| formula | space group | case | method | remark | result |
|---|---|---|---|---|---|
| freestanding (001)-oriented antipolar Pbca Hf$_{0.5}$Zr$_{0.5}$O$_{2}$ thin film with a thickness of 6 cation layers | - | indexed on a 10.0 × 5.2 × 5.1 Å cell, Hf and Zr in alternate planes, bare, doped with 1 Ti for Hf per 53 Å² cell, dopants in the outermost cation layer | one-shot HSE06 on r²SCAN+rVV10 orbitals and geometries | the same calculation in r2SCAN+rVV10 missed its lab check | Ti seg. energy vs. mid-film position (favorable when negative) -1.145 eV per Ti |
| BH$_{2}$OC(CH$_{3}$)(CHC(CH$_{3}$)(O))/Ir(100) | - | - | RPBE//rev-vdW-DF2 | the same calculation in rev-vdW-DF2 missed its lab check; a bond is so stretched that an adsorbate may be little more than its pieces; a lower, chelated state may have been missed; some starts fell apart, so it may be short-lived | chemisorption or physisorption energy (negative if bound) -0.35 eV; ΔE$_{form}$ (ref. BH$_{3}$(g), H$_{2}$O(g), CH$_{4}$(g), H$_{2}$(g)) 4.30 eV |
| atomic I adsorbed on Al-terminated θ-CuAl$_{2}$(001) precovered with 19.2 H per nm² | - | simulation cell of 1.46 nm² in the surface plane | optB88-vdW//rev-vdW-DF2 | the same calculation in rev-vdW-DF2 missed its lab check on clean surfaces; the layer rearranges into a higher form than its reference, and a lower one may exist | chemisorption or physisorption energy (negative if bound) -2.65 eV; adsorption energy penalty vs. the clean surface (positive = weaker binding) 0.17 eV |
| rearranged form of amorphous InGaZnO4 with OH, then modified (OH replaced by Br: 3.4 per nm²) | - | recoil ejection of Zn from the surface, kick along the outward normal to the Zn atom, which has 3 Zn-O and 1 Zn-Br bonds to the surface and lies 1.80 Å below the highest atom, 1.16 nm² cell at 0 K, one trajectory after a recoil of 13.34 eV | r²SCAN molecular dynamics | a learned potential made the glass | site-projected magnetic moment of the Zn (atomic spheres) at 73.02 fs 0.23 μ_B; site-projected magnetic moment of the Zn (atomic spheres) at 89.52 fs 0.34 μ_B; site-projected magnetic moment of the Zn (atomic spheres) at 109.02 fs 0.33 μ_B; site-projected magnetic moment of the Zn (atomic spheres) at 136.02 fs 0.22 μ_B; site-projected magnetic moment of the Zn (atomic spheres) at 175.02 fs 0.17 μ_B; site-projected magnetic moment of the Zn (atomic spheres) at 235.02 fs 0.09 μ_B |
| copper at the coincidence-lattice interface of rhodium (111) with the nitrogen-terminated (0001) face of WC-type TaN | - | area per solute 1.00 nm², supercell with 16:13 surface cells, rotation angle 13.9°, in-plane strains in TaN of 1.5% and 1.5% | RPBE | the same calculation in r2SCAN missed its lab check; an idealized interface, with no sites tried inside the TaN; the fracture surfaces are metastable | Rice-Wang change in work of separation per solute atom, solute on the TaN fracture surface (negative if embrittling) 0.83 eV |
| gaseous NiF(OH) | - | name: fluoro(hydroxo)nickel | G0W0@ωB97X-D3(BJ)//ωB97X-D3(BJ) | not checked against measurements | IE of occupied level 7, numbered from the top with degenerate levels merged 13.8 eV; IE of occupied level 8, numbered from the top with degenerate levels merged 14.0 eV; IE of occupied level 9, numbered from the top with degenerate levels merged 14.1 eV; IE of occupied level 10, numbered from the top with degenerate levels merged 15.1 eV; IE of occupied level 11, numbered from the top with degenerate levels merged 15.3 eV; IE of occupied level 12, numbered from the top with degenerate levels merged 16.0 eV |
| O vacancy near the o-HfO$_{2}$(100)/a-SiO$_{2}$ interface | - | 0.3 Å into the orthorhombic HfO$_{2}$ layer from interface 1, coordinated by 2 Hf plus 1 Si | r2SCAN meta-GGA | one site in one model; the same calculation in HSE06 missed its lab check | disproportionation energy U_eff for 2 D^q → D^(q+1) + D^(q−1), q = -1 0.16 eV |
| bare InAs(110) | - | etch step Br2(g) → Br (on 1 As) + Br (on 1 In) (Br2 breaking its Br-Br bond), 1.57 nm² cell | r²SCAN+rVV10 | the saddle may be that of another motion | scissile Br–Br bond length in the transition-state geometry 2.60 angstrom |
| Pt(CH$_{2}$CHCH$_{2}$)$_{2}$ + GeH$_{4}$ → PtH(CH$_{2}$CHCH$_{2}$) + GeH$_{3}$CH$_{2}$CHCH$_{2}$ (gas-phase ligand exchange) | - | - | PBE0-D3(BJ)//ωB97X-D3(BJ) | not checked against measurements | enthalpy of the singlet transition state for step 1 of 2 relative to the separated reactants at 298 K 26.6 kJ mol⁻¹ |
| the gas-phase dissociative ionization e⁻ + Fe(CO)3(py) → Fe(CO)3⁺ + pyridine + 2 e⁻ | - | py: pyridine | PBE0-D3(BJ)//ωB97X-D3(BJ) | not checked against measurements | thermochemical reaction threshold ΔE(0 K) 8.43 eV |
| Mo(110), with half a layer of O in threefold hollows (2×1) | - | one impact of a neutral 50 eV Ar atom, incident along the normal, aimed at a point 0.1 Å from the middle of the widest gap between the top atoms, on a line that passes 1.57 Å from Mo 0.1 Å below the top and 1.60 Å from Mo 0.1 Å below the top, slab at 0 K, depths below the host's highest atom, negative above it | r²SCAN molecular dynamics | one trajectory, not a mean | depth of the incident particle at 28.3 fs 0.03 angstrom; depth of the incident particle at 34.9 fs 0.65 angstrom; depth of the incident particle at 39.4 fs 0.95 angstrom; depth of the incident particle at 51.9 fs 0.62 angstrom; depth of the incident particle at 76.1 fs -0.60 angstrom; depth of the incident particle at 110 fs -2.52 angstrom |
| amorphous In-Ga-Zn-O (In:Ga:Zn = 1:4:1) | - | O atom (bonded to 3 Ga; 1.60 Å from the defect) at interstitial H (charge +1; as a hydroxyl; nearest metals Ga at 2.3 Å, Ga at 2.4 Å, Ga at 2.7 Å, Ga at 3.0 Å and Ga at 3.0 Å) | r2SCAN meta-GGA | such values missed their lab check; a learned potential made the glass | ¹⁷O quadrupole coupling constant (C_Q) 3.38 MHz; asymmetry η$_{Q}$ of the quadrupole coupling tensor 0.60 |
| bare monoclinic-phase ZrO$_{2}$ (-111) substrate | - | Si atom (bonded to 3 H and N; one of 2 alike) of intact adsorbed trisilylamine, adsorption density 0.75 nm⁻² | r²SCAN ΔSCF on r²SCAN+rVV10 geometries | not checked against measurements; at best metastable, as a reacted form is lower | ΔBE(Si 2p3/2) vs. Si bonded to 3 H and N in SiH$_{3}$(NSi$_{2}$H$_{6}$)(g) -1.25 eV; initial-state contribution to the Si 2p3/2 core-level shift relative to Si bonded to 3 H and N in gaseous SiH$_{3}$(NSi$_{2}$H$_{6}$) -0.05 eV; ΔE$_{FS}$ for Si 2p3/2 relative to Si bonded to 3 H and N in gaseous SiH$_{3}$(NSi$_{2}$H$_{6}$) -1.20 eV |
| gaseous NbMe3 | - | name: trimethylniobium | binary-encounter-Bethe (BEB) theory on G0W0 levels//ωB97X-D3(BJ) | not checked against measurements | Maxwellian-averaged ionization rate coefficient at an electron temperature of 2 eV 1.2e-15 m³/s; Maxwellian-averaged ionization rate coefficient at an electron temperature of 3 eV 6.6e-15 m³/s; Maxwellian-averaged ionization rate coefficient at an electron temperature of 5 eV 3.3e-14 m³/s; Maxwellian-averaged ionization rate coefficient at an electron temperature of 10 eV 1.4e-13 m³/s |
| wurtzite GaN with In on 16.7% of the cation sites | - | (0001) film at 0% biaxial strain, one quasi-random Ga40In8N48 cell, lowest unconstrained path found for polarization reversal in 48 formula units | HSE06 on r²SCAN+rVV10 geometries | - | theoretical band-gap energy (at the transition state) 2.59 eV |
| As at the Ga site near the cation-terminated In$_{0.5}$Ga$_{0.5}$As(001) interface with Al$_{2}$O$_{3}$ on top | - | 0.6 Å into the In$_{0.5}$Ga$_{0.5}$As from interface 1, the upper cation-terminated (001) face of In$_{0.5}$Ga$_{0.5}$As against Al$_{2}$O$_{3}$, site bonded to 2 As + 2 O | HISS | one site in one model; a metastable level in HSE06; not converged with the cell's size; the same calculation in HSE06 missed its lab check | thermodynamic charge transition level ε(+2/+1) referenced to the In$_{0.5}$Ga$_{0.5}$As valence band maximum 0.72 eV; thermodynamic charge transition level ε(+1/0) referenced to the In$_{0.5}$Ga$_{0.5}$As valence band maximum 0.45 eV |
| amorphous indium-gallium oxide (1:2 In:Ga) | - | O atom (bonded to 1 In and 2 Ga; 3.93 Å from the defect) at an O vacancy holding one H (charge -1; as H on metal; the missing O was bonded to 2 In and 1 Ga; nearest metals In at 1.9 Å, In at 1.9 Å, Ga at 1.9 Å, In at 3.3 Å and Ga at 3.5 Å) | r2SCAN meta-GGA | such values missed their lab check; a learned potential made the glass; metals trap two of the electrons, and in HSE06 such forms are almost never as stable as charge +1 | ¹⁷O quadrupole coupling constant (C_Q) 4.60 MHz; asymmetry η$_{Q}$ of the quadrupole coupling tensor 0.55 |
| gas-phase ion-pair formation e⁻ + MoO2(NH2)(iPr-amd) → MoO2(iPr-amd)⁺ + NH2⁻ + e⁻ | - | iPr-amd: N,N'-diisopropylacetamidinato | PBE0-D3(BJ)//ωB97X-D3(BJ) | not checked against measurements | thermochemical reaction threshold ΔE(0 K) 9.20 eV |
| H interstitial in amorphous In-Si-Zn-O (In:Si:Zn = 3:1:2) | - | sample #5, 145 atoms | HSE06 (relaxed in HSE06) + transition-state theory with r²SCAN prefactors | a learned potential made the glass; the activation energy is too high, to judge by measurements on In-Ga-Zn oxides; the highest saddle's energy is only estimated | activation energy for defect diffusion (charge +1, 100–400 °C) 1.16 eV; log₁₀(D₀ / cm² s⁻¹) for charge state +1, 100–400 °C -1.5 |
| MgO | Fm-3m | Re on Mg's site, in its lowest form at each charge | r2SCAN meta-GGA | the supercell may bias an open shell's anisotropy; not checked against measurements | rate of change of the formation energy with equibiaxial tensile strain in (001), charge +2, Fermi level at the top of the valence band -92 meV/%; dE^f/dε under [110] uniaxial tension, charge state +2, E$_{F}$ = E$_{V}$ -44 meV/% |
| adsorbate-free β-Si$_{3}$N$_{4}$(10-10) | - | Si atom (bonded to 3 C and N) of intact adsorbed SiMe3(NMe2), adsorption density 0.76 nm⁻² | PBEsol ΔSCF on r²SCAN+rVV10 geometries | not checked against measurements; a bond of the surface opens | ΔBE(Si 2p3/2) vs. Si bonded to N and 3 C in Me3SiNMe2(g) 1.29 eV |
| CCCHO* + O* → CCCO* + OH* on Rh(100) | - | - | rev-vdW-DF2 | not checked against measurements | surface reaction energy ΔE, each adsorbate in its own cell 0.08 eV |
| baddeleyite-type HfO$_{2}$ | - | Li interstitial defect adjacent to a Ba-for-Hf substitution, charge 0, spin 1/2, about C1 symmetry, nucleus: Ba with 8 O at 2.37 to 3.21 Å, part of the defect, 4.41 Å from the atom with the most spin | DD-PBE0 on HSE06 geometries | this charge is never the stable one | Ba-137 NQCC -110 MHz; integrated spin magnetization in the atom's Voronoi volume 0.013 electrons |
| anatase (TiO$_{2}$) | - | Zn-for-Ti substitution, net magnetization 2 μB (q = +2), 1 μB (q = +1) | DD-r²SCAN | the same atoms are lower as another defect; from an extrapolated curve; such values missed their lab check | Franck–Condon relaxation energy in charge state +2 after a vertical transition from charge state +1 1.24 eV; Huang–Rhys factor on the q = +2 potential energy surface, starting from the q = +1 structure 27 |